{"formula": "La4ON2", "sg": "R-3m", "xc": "r2SCAN+rVV10", "magnetization [T]": 0.067, "spin polarization at EF [%]": 25}
{"formula": "CsCe2CuS4", "sg": "Cmcm", "xc": "r2SCAN+rVV10", "magnetization [T]": 0.056}
{"formula": "strontium iridium oxide Sr6Ir5O15", "sg": "#155", "xc": "r²SCAN", "magnetization [T]": 0.033}
{"formula": "La4GeCBi", "sg": "#63", "xc": "r²SCAN", "magnetization [T]": 0.020, "spin polarization at EF [%]": 33}
{"formula": "rubidium protactinium uranium selenide Rb2PaU2Se6", "sg": "#12", "xc": "r2SCAN+rVV10", "magnetization [T]": 0.22}
{"formula": "Fe2GaO5B", "sg": "#55", "xc": "r2SCAN+U", "magnetization [T]": 0.53}
{"formula": "lanthanum copper neptunium sulfide La2CuNpS5", "sg": "#36", "xc": "r²SCAN", "magnetization [T]": 0.23, "spin polarization at EF [%]": 66}
{"formula": "CuAl2-type dimanganese boride", "xc": "r²SCAN", "magnetization [T]": 0.028, "spin polarization at EF [%]": -39}
{"formula": "potassium neptunium tin chloride KNpSn2Cl8", "sg": "#2", "xc": "r2SCAN+U", "magnetization [T]": 0.12}
{"formula": "Ga2Ce2IBr", "sg": "#156", "xc": "r2SCAN+rVV10", "magnetization [T]": 0.066, "spin polarization at EF [%]": -6}
{"formula": "rubidium sodium protactinium oxide RbNa2Pa2O7", "sg": "#139", "xc": "r²SCAN", "magnetization [T]": 0.047, "spin polarization at EF [%]": -49}
{"formula": "NbNiRuPt", "sg": "Pmmm", "xc": "r²SCAN", "magnetization [T]": 0.15, "spin polarization at EF [%]": -45}